Computed values

We ran HSE06 on r2SCAN geometries on an H atom (neighbours Zn at 1.55 Å (which has 2 O); nearest O at 2.62 and 2.65 Å) at interstitial H (charge -1; as H on metal; nearest metals Zn at 1.6 Å, Ga at 2.4 Å, Ga at 2.6 Å, Zn at 3.3 Å and Zn at 3.4 Å) in amorphous InGaZnO4 (cooled at 270 K/ps) (remark: such values missed their lab check, which had only other elements; a learned potential made the glass; usually not the lowest form at this charge; includes a lasting rearrangement of the glass) and found that its ²H quadrupolar coupling constant (C_Q) is 0.068 MHz and its quadrupolar asymmetry is 0.11.
When an H atom (of a hydroxyl; nearest O at 0.971 and 2.50 Å; its O has Zn at 1.94 Å (which has 4 O), In at 2.15 Å (5 O)) at an O vacancy holding two H (charge +2; as one H on metal and a hydroxyl; the missing O was bonded to 1 In, 1 Ga and 2 Zn; nearest metals Ga at 1.8 Å, Zn at 2.1 Å, In at 2.5 Å, Zn at 2.9 Å and Zn at 3.5 Å) in amorphous indium gallium zinc oxide with an atomic ratio of In:Ga:Zn = 4:2:3 is calculated with HSE06 on r2SCAN geometries (remark: such values missed their lab check, which had only other elements; a learned potential made the glass), the ²H quadrupolar coupling constant (C_Q) is 0.292 MHz and the quadrupolar asymmetry is 0.04.
When an H atom (neighbours Zn at 1.76 Å (which has 5 O), In at 1.83 Å (5 O); nearest O at 2.23 and 2.40 Å) at interstitial H (charge -1; as H on metal; nearest metals Zn at 1.8 Å, In at 1.8 Å, Ga at 2.5 Å, Ga at 3.1 Å and In at 3.2 Å) in amorphous indium gallium zinc oxide with an atomic ratio of In:Ga:Zn = 2:2:1 is calculated with LAK on r2SCAN geometries (remark: such values missed their lab check, which had only other elements; a learned potential made the glass; usually not the lowest form at this charge), the ²H quadrupolar coupling constant (C_Q) is 0.053 MHz and the quadrupolar asymmetry is 0.63.
We ran LAK on r2SCAN geometries on an H atom (of a hydroxyl; nearest O at 1.002 and 1.72 Å; its O has In at 2.10 Å (which has 4 O), In at 2.29 Å (6 O), In at 2.38 Å (6 O)) at interstitial H (charge +1; as a hydroxyl; nearest metals In at 2.5 Å, In at 2.7 Å, In at 2.8 Å, In at 2.8 Å and In at 2.9 Å) in amorphous In-Zn-O with In:Zn = 5:1 (remark: such values missed their lab check, which had only other elements; a learned potential made the glass) and found that its ²H quadrupolar coupling constant (C_Q) is 0.189 MHz and its quadrupolar asymmetry is 0.04.